{"formula": "TiHfPb₂O₆", "sg": "No. 44", "xc": "HSE06", "calculated band gap [eV]": 3.80}
{"formula": "NaCl-type InSe", "lab value": "InSe (phase not stated): density = 5.55 g/cm³", "xc": "PBEsol", "density [g/cm³]": 6.557, "mean distance to the nearest neighbour [Å]": 2.906, "lattice constant a [Å]": 5.812, "shortest distance from In to another atom [Å]": 2.906}
{"formula": "AlInSb₂", "sg": "No. 156", "case": "+1% [11-20] uniaxial strain", "xc": "LDA", "hole mass (harmonic mean over directions) [m_e]": 0.095, "energy relative to the unstrained cell [meV/atom]": 0.695, "uniaxial stress, positive in tension [GPa]": 0.714}
{"formula": "NbTaN₂", "sg": "No. 187", "case": "+4.5% [11-20] uniaxial strain", "xc": "PBEsol", "volume [Å³ per atom]": 10.9}
{"formula": "Nb₅TaP₆", "sg": "No. 174", "xc": "r2SCAN", "remark": "doubtful", "density of states within about 0.4 eV of the Fermi level [states/eV per atom]": 0.380}
{"formula": "ReWO₆", "sg": "No. 123", "case": "(110) in-plane biaxial strain of -1.5%", "xc": "PBE", "remark": "doubtful", "energy relative to the unstrained cell [meV/atom]": 9.109}
{"formula": "VGaCGe", "sg": "No. 156", "xc": "MACE-MPA-0 (machine-learned potential)", "remark": "without LO-TO splitting", "top optical phonon [cm⁻¹]": 516}
{"formula": "GaSc₅Y₂N₈", "sg": "No. 123", "xc": "PET-MAD-S 1.6 (machine-learned potential)", "volume [Å³ per atom]": 12.0}
{"formula": "MoWP₂As₂", "sg": "No. 8", "case": "+1% [001] uniaxial strain", "xc": "vdW-DF-cx", "calculated band gap [eV]": 0.00}
{"formula": "h-BN", "sg": "No. 194", "case": "+3% [11-20] uniaxial strain", "lab value": "unstrained BN (hexagonal, P63/mmc): band gap = 6.4 eV (approximate)", "xc": "HSE06@PBE", "calculated band gap [eV]": 4.66}
{"formula": "TiZrSr₂O₆", "sg": "No. 25", "xc": "rigid-ion Morse (force field)", "remark": "doubtful", "volume [Å³ per atom]": 13.3}
{"formula": "Ti₃Lu₄O₁₂", "sg": "No. 148", "xc": "SevenNet-0+D3(BJ) (machine-learned potential)", "energy of formation [eV per atom]": -3.47}
{"formula": "Fe3CoPtNi", "sg": "P4mm", "case": "-1% biaxial strain in the (001) plane", "xc": "revPBE", "net moment [μB per atom]": 1.81}
{"formula": "AlGa₂Sc₂N₅", "sg": "No. 166", "xc": "MACE-MPA-0 (machine-learned potential)", "lowest optical phonon at the zone centre (negative if imaginary) [cm⁻¹]": 76.02}
{"formula": "TaLiS₃", "sg": "No. 161", "xc": "PBE", "lowest optical phonon at the zone centre (negative if imaginary) [cm⁻¹]": 47.62}
{"formula": "CuAlTe2", "sg": "P3m1", "case": "+0.5% biaxial strain in the (0001) plane", "xc": "LDA", "energy relative to the unstrained cell [meV/atom]": 0.437, "mean in-plane stress, positive in tension [GPa]": 0.599}